According to r2SCAN, Zr4C3N [Pm-3m] has a Drude plasma frequency of 4.7 eV, a ⟨v_F²⟩^(1/2) of 0.77 ×10⁶ m/s, a density of states at the Fermi level for both spins of 0.18 per eV per atom, an electron–phonon coupling constant λ of 0.37, a transport electron-phonon coupling constant of 0.44 and a phonon energy at which the cumulative transport electron-phonon coupling reaches half its total of 56 meV.
According to r2SCAN, rhombohedral CaC₆ has a root mean square atomic displacement (Ca, ∥ c, 298 K) of 0.082 Å, a √⟨u_⊥c²⟩ of Ca at 298 K of 0.128 Å, a root mean square atomic displacement (C, ∥ c, 298 K) of 0.094 Å and a √⟨u_⊥c²⟩ of C at 298 K of 0.046 Å.